Computed values

Q: What does PBEsol give for a Sn substitutional on Al (SnAl) in AgAlS4Si (I-4) (1 out of 5)?
A: The cell spin magnetic moment is 0.996 μB and the largest local magnetic moment (spin contribution) is 0.186 μB.

Task: estimate the HSE12s result for Pd substituting for Si in orthorhombic PtSi (Pnma) (1 in 16).
Answer: D(E) averaged from about 0.4 eV below to about 0.4 eV above E_F 0.177 states/eV per atom

Task: estimate the PET-OMat-S (machine-learned potential) result for La2Rh (R-3m).
Answer: compression modulus 20 GPa

Task: estimate the HSE06 result for the Cu3Ni4(100) surface (I4/mmm) (4.9 Å slab).
Answer: D(E) averaged from about 0.2 eV below to about 0.2 eV above E_F 0.328 states/eV per atom, near-E_F spin polarization -5.32 % and largest local magnetic moment (spin contribution) 1.051 μB

Task: estimate the rev-vdW-DF2 result for the In2PdZr(110) surface (P4/mmm) (9.1 Å slab) (remark: doubtful: it includes the strain energy of another functional's geometry).
Answer: γ_surf 1.26 J m⁻²

Task: estimate the r2SCAN+SOC result for a vanadium substitutional on Mo in Co12Mo2TiW (P-6m2) (1 out of 6) (remark: doubtful: it includes the strain energy of another functional's geometry).
Answer: substitution energy -0.51 eV

Q: What does HSE06 give for a Sb substitutional on Ge (SbGe) in C5Ge2Si7 (Imm2) (1 out of 4)?
A: The substitution energy is 0.93 eV.

Task: estimate the MACE-MPA-0 (machine-learned potential) result for the Au2HoIn(110) surface (Fm-3m) (9.8 Å slab).
Answer: γ_surf 0.79 J m⁻²

Task: estimate the TASK result for K2PdS2 (Cmc2_1) (remark: doubtful).
Answer: electron band mass 1.01 m_e

Task: estimate the r2SCAN result for a Cd substitutional on Si (CdSi) (site 2 of 2) in iron disilicide (Cmce) (6.25% Cd-doped).
Answer: unit cell dimension a 9.908 Å, unit cell dimension b 7.840 Å, c lattice constant 7.849 Å, mean dopant–neighbour distance over the 9 closest atoms 2.572 Å and change in average atomic volume 3.978 %

Q: What does r2SCAN give for Sb2SnTe5 (P1)?
A: The calculated energy gap is 0.78 eV.

Task: estimate the PBEsol+DMFT result for Al6MnSi2 (P-62m).
Answer: calculated energy gap 0.00 eV

Task: estimate the SevenNet-0 (machine-learned potential) result for AsAu2Ca2Sb (P3m1).
Answer: compression modulus 46 GPa

Q: What does r2SCAN give for a neutral vacant N site (VN) (site 2 of 4) in GeN4Si2 (P2_1/m) (28-atom supercell)?
A: The average outward displacement of the defect's nearest neighbors is -0.068 Å and the maximum change in position of a host atom is 0.144 Å.

Task: estimate the WC result for a neutral In-on-As antisite (next to 4 Al) in InGa2Al3As6 (Pmm2) (24-atom cell, from the pure elements) (remark: doubtful: it includes the strain energy of another functional's geometry).
Answer: E_f 3.34 eV

Q: What does LDA give for a Sn substitutional on In (SnIn) (site 5 of 5) in AlAs6In5 (Pm) (1 out of 10) (remark: doubtful: it includes the strain energy of another functional's geometry)?
A: The substitution energy is 0.77 eV.

Q: What does WC give for AlMgRu4Sc2 (P4/mmm)?
A: The D(E) averaged from about 0.4 eV below to about 0.4 eV above E_F is 0.995 states/eV per atom.

Task: estimate the PBEsol result for the CNb2S MAX phase(11-20) surface (4.9 Å slab).
Answer: calculated energy gap 0.00 eV
In the lab, bulk CNb2S (P63/mmc) shows a band gap of 0 eV (a metal, no gap).

Task: estimate the PBE0@PBE result for the B1 lead monotelluride(110) surface (13.7 Å slab).
Answer: E_vac − E_CBM 3.46 eV
In experiments on PbTe (cubic, Fm-3m), the electron affinity is 4.6 eV (298 K).

Task: estimate the r2SCAN result for a slab model of the (010) surface of SnTa5 (roughly 14 Å in thickness, a {110} face of the cubic parent, outermost tantalum substituted with vanadium).
Answer: D(E) averaged from about 0.2 eV below to about 0.2 eV above E_F 0.723 states/eV per atom, near-E_F spin polarization -3.02 % and largest local magnetic moment (spin contribution) 2.333 μB

Task: estimate the r2SCAN result for the NbO4V(001) surface (I4_1/a) (12.6 Å slab) (remark: doubtful: the cells may differ in a second way, such as a distortion that only some of them made, so their differences needn't come from the stated change).
Answer: γ_surf 0.51 J m⁻²

Task: estimate the MS-PBEl result for SnSiCo6Ge4 (P6/mmm) (remark: doubtful: it includes the strain energy of another functional's geometry).
Answer: ΔE_f -0.23 eV atom⁻¹

Task: estimate the PET-OMat-S (machine-learned potential) result for Ir3LaMg3Y2 (Amm2) (remark: without LO-TO splitting).
Answer: highest-frequency Γ mode without LO–TO splitting 303 cm-1

Q: What does PBEsol give for GaN5Sc4 (Immm) (remark: without LO-TO splitting)?
A: The highest-frequency Γ mode without LO–TO splitting is 658 cm-1.